Computed values

[PBEsol ΔSCF on HSE06 geometries] a-Al₂O₃ on a-InGa₃Zn₂O₈, O atom (bonded to 1 H at 1.00 Å, 1 Ga at 1.84 Å and 1 Zn at 2.02 Å; bonded to the added H; 0.7 Å into the amorphous InGa3Zn2O8 from the interface) at N on O's site with added H (charge +4; spin moment 2 μB; 0.4 Å into the amorphous InGa3Zn2O8 from the interface) in a stack (remark: atoms' shifts narrowly missed their lab check; one small model of the interface; includes a wider rearrangement of the stack; an unsure alignment): ΔE_init(O 1s) relative to the mean binding energy inside defect-free a-InGa₃Zn₂O₈ = 0.82 eV, final-state shift ΔEFS(O 1s) vs. the mean line inside a-InGa₃Zn₂O₈ without the defect = 0.79 eV